First-principles data

RPBE//rev-vdW-DF2 run on reaction Ru(acac)2(CO)2* + O* → Ru(acac)(CO)2* + CH3C(O)2CHC(CH3)O* on Ru(0001) precovered with 5.0 O per nm², 1.59 nm² cell, acac: acetylacetonate (remark: a lower path, on which other bonds change too, may exist; only an estimate, as no saddle converged) finished: ΔE‡ from the separately adsorbed reactants = 1.10 eV
RPBE//rev-vdW-DF2 run on reaction Rh(EtCp)(chd)* + O* → Rh(cyclo[CH2CHCHCHCHCH])(EtCp)* + OH* on Rh(100), chd: 1,3-cyclohexadiene finished: ΔE‡ from the separately adsorbed reactants = 1.21 eV
RPBE//rev-vdW-DF2 run on the reaction SiH4* + Br* → SiH3* + HBr* on Si-terminated hexagonal MoSi2(10-11) (remark: the surface itself rearranges) finished: ΔE‡ from the separately adsorbed reactants = 1.83 eV
r2SCAN+rVV10//rev-vdW-DF2 run on reaction Ir(C2H4)2(acac)* + O* → Ir(CH3C(O)CHC(CH2)O)(C2H4)2* + OH* on Ir(100), acac: acetylacetonate (remark: the same calculation in rev-vdW-DF2 missed its lab check) finished: ΔE‡ from the separately adsorbed reactants = 0.61 eV